Computed values

| Compound | Space group | System | Method | Result | experiment |
|---|---|---|---|---|---|
| orthorhombic zinc silicon arsenide (ZnSiAs2) | Pna2_1, #33 | - | DFT (LDA) | heat of formation -0.16 eV per atom | ZnSiAs2 (I-42d): formation enthalpy = -92.9 kJ/mol, or -0.241 eV/atom |
| Y2VPO8 | I-4m2 | - | TPSSh | calculated electronic band gap 4.04 eV | - |
| hexagonal LaHI2 | P6_3/mmc, #194 | - | rVV10 | cell volume per atom 30.2 A^3/atom | - |
| rhombohedral Mg2Hg2Se3Te | R3m, #160 | - | DFT-PBEsol | elastic stiffness c44 11.36 GPa; ν_VRH 0.366; longitudinal sound velocity v_l (polycrystalline) 3.300 km s⁻¹; polycrystalline transverse sound velocity 1.519 km s⁻¹; θ_D^el 165.7 K | - |
| cubic Co4FeRu3 | Im-3m, #229 | - | DFT-HSE06 | cell volume per atom 13.0 A^3/atom | - |
| rhombohedral FrKBr2 | R-3m, #166 | fixed FrKCl2 cell | DFT-HSE06 | calculated direct band gap 5.372 eV | - |
| monoclinic Ga3InAsSb2P | Pm, #6 | - | DFT-r2SCAN | density 5.300 g/cc; average nearest-neighbor distance 2.489 Å; lattice parameter a 5.956 Å; length of lattice vector b 4.206 Å; lattice constant c 8.422 Å; β angle of the conventional unit cell 90.14 degrees | - |
| tetragonal Ti2FeH2 | I4/mmm, #139 | - | DFT-HSE06 | elastic stiffness c33 316.8 GPa; elastic stiffness c44 105.5 GPa; ν_VRH 0.251; longitudinal sound velocity v_l (polycrystalline) 7.777 km s⁻¹; polycrystalline transverse sound velocity 4.483 km s⁻¹; θ_D^el 706.2 K | - |
| rhombohedral HgCuSTe | R3m, #160 | - | AM05 | DOS near E_F (about ±0.2 eV) 0.613 states/eV per atom | - |
| rhombohedral AlZn3GaSe6 | R3m, #160 | - | PET-OMAD-S+D3(BJ) (machine-learned potential) | cell volume per atom 21.6 A^3/atom | - |
| tetragonal Ta3Fe | P4/mmm, #123 | - | DFT-PBEsol | lowest q = 0 optical phonon frequency ν_opt (minus sign if imaginary) 106.0 cm^-1 | - |
| rhombohedral SrCaCuGa | R3m, #160 | - | DFT-PBEsol | cell volume per atom 29.5 A^3/atom | - |
| Cd3ZnTe4 | Amm2 | - | PBE0-1/3 | calculated electronic band gap 2.75 eV | - |
| Cu2SnSb | R-3m | on the lattice of Au2SnSb | DFT-r2SCAN | DOS near E_F (about ±0.2 eV) 0.480 states/eV per atom; Fermi-surface average of v_F 8.615 10⁵ m/s; direction-averaged ω_p 7.055 eV; Drude ħω_p (ab-plane component) 7.619 eV; ω_p ∥ c 5.763 eV; direction-averaged ρλ 9.911 10⁻¹⁶ Ω m² | - |
| tetragonal Y3PtZn2 | P4/mmm, #123 | - | DFT-PBEsol | ρλ figure of merit for basal-plane transport 13.16 10⁻¹⁶ Ω m²; bulk resistivity × MFP, c direction 25.21 10⁻¹⁶ Ω m²; ν_VRH 0.289; longitudinal sound velocity v_l (polycrystalline) 4.185 km s⁻¹; polycrystalline transverse sound velocity 2.281 km s⁻¹; θ_D^el 273.1 K | - |
| TiNiAl2 | P4/mmm | - | DFT-PBEsol | calculated electronic band gap 0.00 eV | - |